First-principles data

According to DFT (r2SCAN), Ca2Ag3Zn in Cm has an unscreened free-electron (Drude) plasma energy of 5.19 eV, a lowest principal unscreened plasma frequency of 4.47 eV, an energy of the lowest plasmon mode of 8.92 eV, a localized surface plasmon resonance quality factor −ε1/ε2 at 633 nm of 1.0, a percentage of solar radiation absorbed by an opaque slab of 26 % and a visible light transmittance of a 10 nm film of 35 %. At the DFT (r2SCAN) level, V5Cr4Au in #123 shows an unscreened free-electron (Drude) plasma energy of 3.75 eV, a lowest principal unscreened plasma frequency of 3.11 eV, an energy of the lowest plasmon mode of 10.86 eV, a percentage of solar radiation absorbed by an opaque slab of 42 %, a visible light transmittance of a 10 nm film of 15 % and a bandwidth of hyperbolic dispersion of 0.00 eV. According to DFT (r2SCAN), ScMgPtAg in #216 has an unscreened free-electron (Drude) plasma energy of 6.04 eV, an energy of the lowest plasmon mode of 11.73 eV, a localized surface plasmon resonance quality factor −ε1/ε2 at 633 nm of 0.54, a percentage of solar radiation absorbed by an opaque slab of 33 %, a visible light transmittance of a 10 nm film of 45 % and a ⟨ε2^inter⟩ (800–2500 nm) of 31. At the DFT (r2SCAN) level, Zr6N5 in #12 shows an unscreened free-electron (Drude) plasma energy of 3.81 eV, a lowest principal unscreened plasma frequency of 3.33 eV, an energy of the lowest plasmon mode of 15.23 eV, a localized surface plasmon resonance quality factor −ε1/ε2 at 633 nm of 0.60, a percentage of solar radiation absorbed by an opaque slab of 33 % and a visible light transmittance of a 10 nm film of 23 %. At the DFT (r2SCAN) level, MgAu2In in #59 shows an unscreened free-electron (Drude) plasma energy of 7.33 eV, a lowest principal unscreened plasma frequency of 7.03 eV, an energy of the lowest plasmon mode of 11.05 eV, a localized surface plasmon resonance quality factor −ε1/ε2 at 633 nm of 1.0, a percentage of solar radiation absorbed by an opaque slab of 20 % and a visible light transmittance of a 10 nm film of 17 %. According to DFT (r2SCAN), Y2Cu4ZnSi3 in #115 has an unscreened free-electron (Drude) plasma energy of 5.11 eV, a lowest principal unscreened plasma frequency of 4.68 eV, an energy of the lowest plasmon mode of 15.39 eV, a localized surface plasmon resonance quality factor −ε1/ε2 at 633 nm of 0.08, a percentage of solar radiation absorbed by an opaque slab of 42 % and a visible light transmittance of a 10 nm film of 37 %. According to DFT (r2SCAN), Ti4GaC2P in P-6m2 has an unscreened free-electron (Drude) plasma energy of 3.94 eV, a lowest principal unscreened plasma frequency of 2.63 eV, an energy of the lowest plasmon mode of 17.32 eV, a percentage of solar radiation absorbed by an opaque slab of 48 %, a visible light transmittance of a 10 nm film of 25 % and a bandwidth of hyperbolic dispersion of 0.00 eV. At the DFT (r2SCAN) level, ordered Zr2.5Ti2.5Ge3 in #38 shows an unscreened free-electron (Drude) plasma energy of 2.48 eV, a lowest principal unscreened plasma frequency of 2.14 eV, an energy of the lowest plasmon mode of 17.85 eV, a percentage of solar radiation absorbed by an opaque slab of 48 %, a visible light transmittance of a 10 nm film of 20 % and a bandwidth of hyperbolic dispersion of 0.00 eV. According to DFT (r2SCAN), Ti2Co2Ga in Immm has an unscreened free-electron (Drude) plasma energy of 3.45 eV, a lowest principal unscreened plasma frequency of 2.68 eV, an energy of the lowest plasmon mode of 15.62 eV, a percentage of solar radiation absorbed by an opaque slab of 43 %, a visible light transmittance of a 10 nm film of 15 % and a bandwidth of hyperbolic dispersion of 0.00 eV. At the DFT (r2SCAN) level, HfPd12Sn3 in #123 shows an unscreened free-electron (Drude) plasma energy of 2.45 eV, a lowest principal unscreened plasma frequency of 2.16 eV, a localized surface plasmon resonance quality factor −ε1/ε2 at 633 nm of 0.16, a percentage of solar radiation absorbed by an opaque slab of 38 %, a visible light transmittance of a 10 nm film of 15 % and a bandwidth of hyperbolic dispersion of 0.00 eV. According to DFT (r2SCAN), CrCoNi2 in #119 has an unscreened free-electron (Drude) plasma energy of 4.66 eV, a lowest principal unscreened plasma frequency of 4.27 eV, an energy of the lowest plasmon mode of 11.76 eV, a localized surface plasmon resonance quality factor −ε1/ε2 at 633 nm of 0.12, a percentage of solar radiation absorbed by an opaque slab of 34 % and a visible light transmittance of a 10 nm film of 13 %. At the DFT (r2SCAN) level, Ti2PtGa in #123 shows an unscreened free-electron (Drude) plasma energy of 4.60 eV, a lowest principal unscreened plasma frequency of 3.60 eV, an energy of the lowest plasmon mode of 15.11 eV, a localized surface plasmon resonance quality factor −ε1/ε2 at 633 nm of 0.11, a percentage of solar radiation absorbed by an opaque slab of 40 % and a visible light transmittance of a 10 nm film of 28 %. According to DFT (r2SCAN), YSc2S3 in Immm has an unscreened free-electron (Drude) plasma energy of 5.97 eV, a lowest principal unscreened plasma frequency of 5.37 eV, an energy of the lowest plasmon mode of 2.86 eV, a transparency bandwidth above the plasmon resonance of 0.00 eV, a localized surface plasmon resonance quality factor −ε1/ε2 at 633 nm of 2.7 and a percentage of solar radiation absorbed by an opaque slab of 27 %. According to DFT (r2SCAN), Sc4RuIr2Sn in #166 has an unscreened free-electron (Drude) plasma energy of 3.53 eV, a lowest principal unscreened plasma frequency of 3.47 eV, an energy of the lowest plasmon mode of 13.68 eV, a localized surface plasmon resonance quality factor −ε1/ε2 at 633 nm of 0.14, a percentage of solar radiation absorbed by an opaque slab of 43 % and a visible light transmittance of a 10 nm film of 36 %. At the DFT (r2SCAN) level, Mn2Fe2IrPtAl2 in #115 shows an unscreened free-electron (Drude) plasma energy of 2.94 eV, an energy of the lowest plasmon mode of 18.33 eV, a percentage of solar radiation absorbed by an opaque slab of 45 %, a visible light transmittance of a 10 nm film of 19 % and a ⟨ε2^inter⟩ (800–2500 nm) of 33. At the r²SCAN+rVV10 level, La6Ge2AsSe3 in #12 shows an unscreened free-electron (Drude) plasma energy of 2.76 eV, a lowest principal unscreened plasma frequency of 2.68 eV, an energy of the lowest plasmon mode of 11.93 eV, a percentage of solar radiation absorbed by an opaque slab of 67 %, a visible light transmittance of a 10 nm film of 52 % and a bandwidth of hyperbolic dispersion of 0.00 eV. According to DFT (r2SCAN), Ca2Mg3Cu4 in #12 has an unscreened free-electron (Drude) plasma energy of 5.11 eV, a lowest principal unscreened plasma frequency of 4.35 eV, an energy of the lowest plasmon mode of 10.73 eV, a localized surface plasmon resonance quality factor −ε1/ε2 at 633 nm of 1.6, a percentage of solar radiation absorbed by an opaque slab of 24 % and a visible light transmittance of a 10 nm film of 39 %. According to r²SCAN+rVV10, Sr2PdBi3 in #25 has an unscreened free-electron (Drude) plasma energy of 2.90 eV, a lowest principal unscreened plasma frequency of 2.41 eV, an energy of the lowest plasmon mode of 10.35 eV, a localized surface plasmon resonance quality factor −ε1/ε2 at 633 nm of 0.11, a percentage of solar radiation absorbed by an opaque slab of 51 % and a visible light transmittance of a 10 nm film of 32 %. At the r²SCAN+rVV10 level, Ag3AsSe4 in #215 shows an unscreened free-electron (Drude) plasma energy of 1.61 eV, an energy of the lowest plasmon mode of 14.15 eV, a percentage of solar radiation absorbed by an opaque slab of 72 %, a visible light transmittance of a 10 nm film of 57 % and a ⟨ε2^inter⟩ (800–2500 nm) of 8.6. At the DFT (r2SCAN) level, TmCr2Si2 in I4/mmm shows an unscreened free-electron (Drude) plasma energy of 3.11 eV, a lowest principal unscreened plasma frequency of 2.66 eV, an energy of the lowest plasmon mode of 17.78 eV, a percentage of solar radiation absorbed by an opaque slab of 51 %, a visible light transmittance of a 10 nm film of 24 % and a bandwidth of hyperbolic dispersion of 0.00 eV. According to DFT (r2SCAN), Ta4Rh5Ir in #2 has an unscreened free-electron (Drude) plasma energy of 3.34 eV, a lowest principal unscreened plasma frequency of 2.99 eV, a percentage of solar radiation absorbed by an opaque slab of 40 %, a visible light transmittance of a 10 nm film of 15 %, a bandwidth of hyperbolic dispersion of 0.00 eV and a ⟨ε2^inter⟩ (800–2500 nm) of 48. According to DFT (r2SCAN), Sr3Ca2Rh2 in #12 has an unscreened free-electron (Drude) plasma energy of 2.89 eV, a lowest principal unscreened plasma frequency of 2.32 eV, an energy of the lowest plasmon mode of 6.01 eV, a localized surface plasmon resonance quality factor −ε1/ε2 at 633 nm of 0.33, a percentage of solar radiation absorbed by an opaque slab of 46 % and a visible light transmittance of a 10 nm film of 39 %. According to DFT (r2SCAN), Ba2MgGa4Ge3 in P-4m2 has an unscreened free-electron (Drude) plasma energy of 4.14 eV, a lowest principal unscreened plasma frequency of 1.39 eV, an energy of the lowest plasmon mode of 12.19 eV, a localized surface plasmon resonance quality factor −ε1/ε2 at 633 nm of 0.02, a percentage of solar radiation absorbed by an opaque slab of 40 % and a visible light transmittance of a 10 nm film of 20 %. At the DFT (r2SCAN) level, NdPdZn in #189 shows an unscreened free-electron (Drude) plasma energy of 3.70 eV, a lowest principal unscreened plasma frequency of 3.21 eV, a localized surface plasmon resonance quality factor −ε1/ε2 at 633 nm of 0.27, a percentage of solar radiation absorbed by an opaque slab of 38 %, a visible light transmittance of a 10 nm film of 30 % and a ⟨ε2^inter⟩ (800–2500 nm) of 42. At the DFT (r2SCAN) level, ScZrCuGa in F-43m shows an unscreened free-electron (Drude) plasma energy of 2.66 eV, an energy of the lowest plasmon mode of 14.32 eV, a localized surface plasmon resonance quality factor −ε1/ε2 at 633 nm of 0.02, a percentage of solar radiation absorbed by an opaque slab of 47 %, a visible light transmittance of a 10 nm film of 30 % and a ⟨ε2^inter⟩ (800–2500 nm) of 37. At the DFT (r2SCAN) level, CaLaNi2P2 in P-3m1 shows an unscreened free-electron (Drude) plasma energy of 3.61 eV, a lowest principal unscreened plasma frequency of 0.73 eV, an energy of the lowest plasmon mode of 14.85 eV, a percentage of solar radiation absorbed by an opaque slab of 52 %, a visible light transmittance of a 10 nm film of 37 % and a bandwidth of hyperbolic dispersion of 0.13 eV. At the DFT (r2SCAN) level, HfGeS in #129 shows an unscreened free-electron (Drude) plasma energy of 3.17 eV, a lowest principal unscreened plasma frequency of 1.08 eV, an energy of the lowest plasmon mode of 20.46 eV, a percentage of solar radiation absorbed by an opaque slab of 53 %, a visible light transmittance of a 10 nm film of 31 % and a bandwidth of hyperbolic dispersion of 0.57 eV. According to DFT (r2SCAN), Nb2OsB2 in #128 has an unscreened free-electron (Drude) plasma energy of 3.05 eV, a percentage of solar radiation absorbed by an opaque slab of 43 %, a visible light transmittance of a 10 nm film of 20 %, a bandwidth of hyperbolic dispersion of 0.00 eV and a ⟨ε2^inter⟩ (800–2500 nm) of 44. According to DFT (r2SCAN), La5NS4 in #166 has an unscreened free-electron (Drude) plasma energy of 4.53 eV, a lowest principal unscreened plasma frequency of 4.36 eV, an energy of the lowest plasmon mode of 2.13 eV, a transparency bandwidth above the plasmon resonance of 0.00 eV, a localized surface plasmon resonance quality factor −ε1/ε2 at 633 nm of 0.83 and a percentage of solar radiation absorbed by an opaque slab of 43 %. At the DFT (r2SCAN) level, La4RuIn in #216 shows an unscreened free-electron (Drude) plasma energy of 1.54 eV, an energy of the lowest plasmon mode of 10.64 eV, a localized surface plasmon resonance quality factor −ε1/ε2 at 633 nm of 0.14, a percentage of solar radiation absorbed by an opaque slab of 38 %, a visible light transmittance of a 10 nm film of 20 % and a ⟨ε2^inter⟩ (800–2500 nm) of 51. According to DFT (r2SCAN), LaRhGa in #62 has an unscreened free-electron (Drude) plasma energy of 2.87 eV, a lowest principal unscreened plasma frequency of 2.66 eV, an energy of the lowest plasmon mode of 12.55 eV, a percentage of solar radiation absorbed by an opaque slab of 46 %, a visible light transmittance of a 10 nm film of 21 % and a bandwidth of hyperbolic dispersion of 0.00 eV. According to DFT (r2SCAN), LaCoRhAs2 in #129 has an unscreened free-electron (Drude) plasma energy of 4.00 eV, a lowest principal unscreened plasma frequency of 2.66 eV, an energy of the lowest plasmon mode of 16.38 eV, a percentage of solar radiation absorbed by an opaque slab of 48 %, a visible light transmittance of a 10 nm film of 36 % and a bandwidth of hyperbolic dispersion of 0.00 eV.